Calculated properties

With scalar-relativistic PBE0, we obtain for an isolated pair of neutral Ne and W atoms (lowest electronic state found, relative to the separate atoms) (remark: not checked against measurements) a pair potential V(r) at r = 0.6 Å of 586.4 eV and a pair potential V(r) at r = 0.7 Å of 330.4 eV.
With r²SCAN with half a core hole, we obtain for an O atom (neighbours Ga at 1.85 Å (which has 4 O), Zn at 1.90 Å (4 O), In at 2.26 Å (6 O), In at 2.32 Å (6 O)) in amorphous InGaZnO$_{4}$ (defect-free, quenched sample 8, 1 eV broadening, energy scale calibrated to ZnO's measured peak) (remark: not checked against measurements; a learned potential made the glass) an O K-edge XAS peak cross-section (1st of 2 peaks) of 0.97 Mb and a σ$_{abs}$ at O K-edge peak 2 of 2 of 1.28 Mb.
Calculations on substitutional B at the Ta site 1.2 Å below the Si-terminated TaSi$_{2}$(10-12) surface (B relaxes off the site) with r²SCAN+rVV10 on rescaled rev-vdW-DF2 geometries (remark: the same calculation in rev-vdW-DF2 missed its lab check on pure metals; metastable, as the impurity lies over 1 eV lower away from the site; reference state: metastable, as the impurity lies lower away from the site) yield a segregation energy E$_{seg}$ with respect to the same type of site at a depth of 4.2 Å (negative if this site is favoured) of -1.41 eV.
With PBE0-D3(BJ), we obtain for the gas-phase reaction SnH2Cl2 → SnH2Cl + Cl a ΔH$_{diss}$(298 K) of the bond of 377.0 kJ/mol and a reaction entropy at 298 K and 1 bar of 138 J/(mol K).
Calculations on strontium-doped wurtzite ZnO (16.7% of cation sites) (stress-free, one quasi-random Zn40Sr8O48 cell, uniform polarization reversal through the layered hexagonal structure) with DFT (LDA) (remark: the same calculation in r2SCAN+rVV10 missed its lab check; real films switch at far lower fields) yield an intrinsic switching field from the maximum slope of the energy path, forward of 19.5 MV/cm and a homogeneous-switching coercive field from the path's steepest slope, backward of 18.3 MV/cm.
With DFT-PBEsol, we obtain for anatase-type TiO$_{2}$ with Hf occupying 1 of the Ti sites in 8 formula units ((001) film at -2% biaxial strain, space group P-42m, the ideal anatase cell's axes a ≤ b) (remark: the same calculation in r2SCAN+rVV10 missed its lab check; its symmetry isn't settled; r2SCAN+rVV10 missed a lab check of how strain shifts anatase's soft mode) an a-axis soft-mode frequency of 136 cm^-1, a soft-mode frequency along the b axis of 136 cm^-1, an ω$_{soft}$ (E ∥ c) of 287 cm^-1, an a-axis soft-mode contribution normalized to the a-axis ionic dielectric constant of 0.11, a relative contribution of the soft mode to the lattice dielectric constant along b of 0.11 and a c-axis soft-mode contribution normalized to the c-axis ionic dielectric constant of 0.43.
With PBEsol + harmonic transition-state theory on rescaled r²SCAN geometries and vibrations, we obtain for interstitial boron (B$_{\mathrm{i}}$) diffusion in Ni$_{3}$Si (Pm-3m, #221) (remark: not checked against measurements; most of the impurity would be trapped at vacancies, so a measured diffusivity would be lower) a common logarithm of the diffusion constant in m² s⁻¹ at 100 °C of -25.9, a common logarithm of the diffusion constant in m² s⁻¹ at 400 °C of -16.7, a common logarithm of the diffusion constant in m² s⁻¹ at 800 °C of -12.4, a diffusion E$_{a}$ (local Arrhenius slope, 400 °C) of 1.53 eV and a log₁₀ of the diffusivity prefactor in m²/s at 400 °C of -5.3.
With rev-vdW-DF2, we obtain for CH$_{3}$(ads) on θ-CuAl$_{2}$(001) (Al-term., 10.9 O/nm² preadsorbed) (1.46 nm² cell) (remark: the surface itself rearranges; an adsorbed state may be short-lived; the layer has a lower arrangement that the search missed; may include a further rebuilding of the surface) a net QTAIM charge on the adsorbate of -0.72 e, a ΔΦ (after minus before adsorption) of -0.06 eV and an upper end of the adsorbate's harmonic vibrational spectrum of 3004 cm^-1.
With RPBE//rev-vdW-DF2, we obtain for SiH$_{3}$F(ads) on Ti$_{5}$Si$_{3}$(0001) with Si/Ti termination (remark: the same calculation in rev-vdW-DF2 missed its lab check; the program warned about an electronic state) an adsorption energy E$_{ads}$ (negative = bound) of -1.80 eV and a formation energy w.r.t. HF(g) + SiH$_{4}$(g) + H$_{2}$(g) of -2.78 eV.
Calculations on the pre-reaction complex of the gas-phase reaction SiCl(CH$_{3}$)$_{3}$ + HOSiH$_{2}$OSiH$_{2}$OH → Si(CH$_{3}$)$_{3}$(OSiH$_{2}$OSiH$_{2}$OH) + HCl (singlet; second reactant: a molecular model of a pair of neighbouring silanols; surface modeled: silica) with ωB97X-D3(BJ) yield a silicon–chlorine distance for the bond that the reaction cleaves of 2.12 angstrom, a bond order (Mayer) of the Si–Cl bond broken on going from reactants to products of 0.92, a hydrogen–oxygen distance for the bond that the reaction cleaves of 0.97 angstrom, a bond order (Mayer) of the H–O bond broken on going from reactants to products of 0.91, a Si-O internuclear distance for the bond formed in going from reactants to products of 3.71 angstrom and a silicon-oxygen bond order from Mayer analysis for the bond that the reaction forms of 0.03.
Calculations on the reaction O-H* + Mo(PhEt)2 → O-Mo(PhEt)(PhEt·H)* (Mo(PhEt)2 = bis(ethylbenzene)molybdenum) at a full inhibitor layer of bis(dimethylamino)dimethylsilane (bound by SiMe2(NMe2)2 + H* → SiC4H12N* + C2H7N; 2.1 per nm²), less one molecule per cell, on amorphous SiO$_{2}$ surface bearing 4.1 OH groups per nm² (1.45 nm² cell, gas at 10 Pa) with transition-state theory on rev-vdW-DF2//r²SCAN+rVV10 (remark: not checked against measurements; a lower path may exist; a spectator ligand has slipped on or left its metal; an unconfirmed saddle; one patch of a glass that a learned potential made; the reference layer relaxed to a lower form; the slab has a lower form; with estimated vibrations) yield a base-10 logarithm of the per-site net rate in s⁻¹ at 150 °C, assuming no competing reactions of -23.9, a base-10 logarithm of the per-site net rate in s⁻¹ at 250 °C, assuming no competing reactions of -19.7 and a base-10 logarithm of the per-site net rate in s⁻¹ at 350 °C, assuming no competing reactions of -17.1.
With r²SCAN+rVV10, we obtain for In- and Ta-codoped o-HfO$_{2}$ (Pca2₁), In at 12.5% and Ta at 12.5% of the cation sublattice (stress-free, one quasi-random Hf24In4Ta4O64 cell, uniform polarization reversal with oxygen crossing the cation planes, through Pbcm) a volume per cation site at the transition state of 32.40 Å^3 and a calculated bandgap energy (at the transition state) of 4.10 eV.
With PBEsol with a finer k-mesh on r²SCAN+rVV10 geometries, we obtain for the short-circuited Ag/PbTiO$_{3}$/Ag heterostructure (tetragonal P4mm film, all layers (001)-oriented) (17 cation planes thick, ending in PbO, fcc Ag strained to fit the film, abrupt single-domain model) (remark: the same calculation in r2SCAN+rVV10 missed its lab check; the electrode is strained by up to 5.0%; sensitive to the k-mesh; a band edge is near the Fermi level in r2SCAN+rVV10, so carriers may spill into the film; includes any change in the interface's bonding) an n-type SBH difference between polarization states (away from minus toward the electrode) of 1.40 eV.
With TASK on r²SCAN geometries, we obtain for crystalline germanium (Fd-3m) doped to 1.4×10²¹ cm⁻³ with substitutional antimony (3.12 atomic percent) (periodic array of neutral dopants, at the undoped r2SCAN lattice, no spin-orbit coupling, conduction band edge taken at L) (remark: not checked against measurements) a ratio of free-electron concentration to dopant concentration of 1.
With HSE06 on r²SCAN geometries, we obtain for a Zn atom (neighbours O at 1.94, 1.94, 2.02 and 2.04 Å; nearest metal Zn at 3.04 Å; 4.36 Å from the defect) at interstitial H (charge 0; as H on metal; nearest metals Zn at 1.7 Å, In at 2.5 Å, Zn at 3.1 Å, In at 3.1 Å and In at 3.3 Å) in amorphous oxide with a metal composition of In:Ga:Zn = 5:1:6 (remark: a learned potential made the glass; the structure isn't a minimum in HSE06; the isotropic part lacks core polarization; this form is never the stable one in HSE06) an isotropic ⁶⁷Zn hyperfine coupling constant of -2.5 MHz, a smallest-magnitude principal value of the ⁶⁷Zn hyperfine tensor of -1.0 MHz, an intermediate-magnitude principal component of the zinc-67 hyperfine interaction of -2.8 MHz and a principal ⁶⁷Zn HFCC (largest in magnitude) of -3.6 MHz.
Calculations on Cu_Al at the Σ5 (310)[001] STGB of CsCl-type RhAl (one solute atom per 0.84 nm²) with RPBE (remark: not checked against measurements) yield a min E$_{seg}$ vs. substitutional solute in bulk RhAl (E$_{seg}$ < 0: segregation favored) of -0.19 eV.
With ωB97X-D3(BJ), we obtain for gaseous Pt(OH)⁺ (triplet, cation of: hydroxoplatinum) a harmonic frequency ω_1 (of 3 modes, lowest first) of 711 cm^-1, a harmonic frequency ω_2 (of 3 modes, lowest first) of 902 cm^-1 and a harmonic frequency ω_3 (of 3 modes, lowest first) of 3683 cm^-1.
Calculations on Br⁻ formation from gaseous GeFBr by electron-induced ion-pair dissociation, leaving GeF⁺ with ωB97M-V//ωB97X-D3(BJ) (remark: not checked against measurements) yield a thermodynamic energy threshold E$_{thr}$ at 0 K of 7.72 eV.
Calculations on a chlorine interstitial defect (Cl$_{\mathrm{i}}$) in AlZr$_{3}$ (Pm-3m, #221) with DFT (r2SCAN) yield a relaxation volume in a 216-site supercell of 26.1 Å^3 and a distance from the point-defect atom to the closest zirconium atom of 2.41 angstrom.
With ωB97X-D3(BJ), we obtain for gaseous Ni(MeCp)(OH) (name: hydroxo(methylcyclopentadienyl)nickel) a shortest Ni–C bond length (central atom to ligand) of 2.147 angstrom, a largest Ni–C separation between centre and ligand of 2.185 angstrom, a r(Ni-O) of 1.761 angstrom and a MeCp-Ni-O angle of 164 degrees.
With RPBE//r²SCAN+rVV10, we obtain for the reaction Sc (adatom) + Al (top layer) → Sc (top layer) + Al (adatom) (incorporation of an adatom) on clean AlN(10-10) surface (1.23 nm² cell) (remark: not checked against measurements) a ΔE of incorporation (negative = energetically favorable) of -0.49 eV.
Calculations on the reaction O-H* + Mo(PhEt)2 → O-Mo(PhEt)(PhEt·H)* (Mo(PhEt)2 = bis(ethylbenzene)molybdenum) on amorphous Ta$_{2}$O$_{5}$ surface bearing 4.7 OH groups per nm² (1.27 nm² cell) with r²SCAN+rVV10 (remark: not checked against measurements; one patch of a glass that a learned potential made; the path runs on past a lower product; the slab has a lower form) yield an energy change of reaction from isolated reactants to adsorbed products of -0.87 eV.
With r²SCAN on r²SCAN+rVV10 geometries, we obtain for a Cl atom (bonded to S, and to Ni of the surface; one of 2 alike) of intact adsorbed SOCl2 on clean (010) face of orthorhombic NiSi (Pnma, shortest axis b) (coverage 0.89 per nm²) (remark: the thin slab distorts; the surface is metastable, as it has a lower form; at best metastable, as a reacted form is lower) a Bader effective charge of chlorine in the ground state of -0.42 e, a Bader charge on Cl in the core-hole state, including the charge of the hole of 0.02 e, a Bader electrons gained by the adsorbate upon core-hole creation (overestimates the charge transfer) of 0.70 and a CLS_max − CLS_min for Cl 2p3/2 over like atoms (initial state) of 0.15 eV.
Calculations on CuHf$_{4}$P (P4/mcc, #124) (r2SCAN structure) with LAK + Boltzmann transport with a constant relaxation time (remark: the same calculation in r2SCAN missed its lab check on Hall coefficients for a constant mean free path) yield a normal Hall coefficient at 295 K (low field along a, negative for n-type conduction) of 2.05 ×10⁻¹⁰ m³/C, a low-field ordinary Hall coeff. (295 K, B ∥ c, n-type negative) of 3.71 ×10⁻¹⁰ m³/C and a 295 K ordinary Hall coeff. (low field, avg. over directions, − for electrons, + for holes) of 2.60 ×10⁻¹⁰ m³/C.
Calculations on the model's only Al atom bonded to two N and two O in the amorphous Al2O3 in a stack of amorphous Al$_{2}$O$_{3}$ film on amorphous Si$_{3}$N$_{4}$ with PBEsol on HSE06 geometries (remark: atoms' shifts narrowly missed their lab check; one small model of the interface; the frozen core made Al's shifts 12% off in test molecules) yield an initial-state Al 2p binding energy minus the mean value inside amorphous Al$_{2}$O$_{3}$ of -0.42 eV.
With rev-vdW-DF2, we obtain for CHCHCC adsorbed on Co/Si-terminated CoSi2(110) (remark: this method missed its lab check) an E$_{f}$ (vs. CH$_{4}$(g), H$_{2}$(g)) of 5.44 eV.
With r²SCAN+rVV10, we obtain for the reaction B-O + NH3 → B-NH2 + H-O of one molecule with one B-O bond in BSG (Si$_{30}$B$_{8}$O$_{72}$, B:Si = 4:15) (at one 1.36 Å bond picked for a low transition state, with the attacked B bonded to 3 O, and the leaving O to 1 B and 1 Si at an angle of 141° to the bond, in the product) (remark: the glass is a bond-switching model) a QTAIM charge of the attacked B center of 2.38 e, a QTAIM charge of the leaving O atom of -1.50 e, a q$_{Bader}$(N of the molecule) of -1.65 e and an atoms-in-molecules (AIM) net charge of the transferred hydrogen of 0.67 e.
With DFT (r2SCAN), we obtain for an O atom (bonded to 2 In and 1 Ga; 3.44 Å from the defect) at interstitial H (charge -1; as H on metal; nearest metals In at 1.8 Å, Ga at 2.3 Å, Ga at 2.9 Å, In at 3.0 Å and Ga at 3.2 Å) in amorphous In-Ga oxide (In:Ga = 1:1) (remark: not checked against measurements; a learned potential made the glass; usually not the lowest form at this charge; without the cell's charged background, about 0.2 eV higher per unit of positive charge; with the core hole its sign may differ) an initial-state O 1s core-level shift (CLS) from the mean O binding energy in the defect-free film of -0.19 eV and a ΔE$_{B}$(O 1s, initial state) with respect to the same site in the defect-free cell of -0.08 eV.
With DFT-PBEsol, we obtain for Ga- and Ta-codoped o-HfO$_{2}$ (Pca2₁), Ga at 12.5% and Ta at 12.5% of the cation sublattice (stress-free, one quasi-random Hf24Ga4Ta4O64 cell) (remark: not checked against measurements) a lattice constant a of 5.246 angstrom, a lattice constant b of 4.964 angstrom and a lattice constant c of 5.010 angstrom.
With HSE06-D3(BJ)//r²SCAN+rVV10, we obtain for the reaction [C4H4N]* + HfCl4 → Cl* + [C4H4N]HfCl3 at a full inhibitor layer of pyrrole (bound by pyrrole + OH* → C4H4N* + H2O; 3.3 per nm²), less one molecule per cell, on amorphous HfO$_{2}$ surface bearing 6.7 OH groups per nm² (1.19 nm² cell) (remark: not checked against measurements; one patch of a glass that a learned potential made; the separated products may be too high) an E(separated products) − E(separated reactants) of -0.15 eV.
Calculations on SiICH$_{3}$ on Si-terminated tetragonal MoSi$_{2}$(112) with rev-vdW-DF2 (remark: this method missed its lab check) yield a reaction energy of formation from gaseous CH$_{4}$, SiH$_{4}$, HI and H$_{2}$ of -1.45 eV.
With PBEsol + Boltzmann transport, we obtain for RuHfP (P-62m, #189) (remark: the same calculation in r2SCAN missed its lab check; the phonons aren't converged; the lattice has imaginary phonons at 295 K in one or more functionals; the mean free path is too short for Boltzmann transport to be reliable) an a-axis phonon-limited resistivity at 373 K of 498 μΩ cm, an electron-phonon resistivity at 373 K along [001] of 96.2 μΩ cm and a direction-averaged phonon-limited resistivity at 373 K of 208 μΩ cm.